Calculated properties

## wurtzite InN in P6₃mc, Mg substitutional on In (MgIn), site fraction 1/18
optB88-vdW results
remark: doubtful: it includes the strain energy of another functional's geometry
substitution energy: -0.56 eV